DFT results

We ran r2SCAN on Ni2CoSe4 (space group Imma, orthorhombic) and found that its absorption cross section per particle volume (C_abs/V) for a small sphere immersed in water, 400 to 700 nm is 19 μm²/μm³ and its absorption cross section per particle volume (C_abs/V) for a small sphere immersed in water, 700 to 1350 nm is 5.6 μm²/μm³.

When Y2AgZn16 (space group R3m, rhombohedral) is calculated with r2SCAN, the absorption cross section per particle volume (C_abs/V) for a small sphere immersed in water, 400 to 700 nm is 10 μm²/μm³ and the absorption cross section per particle volume (C_abs/V) for a small sphere immersed in water, 700 to 1350 nm is 4.8 μm²/μm³.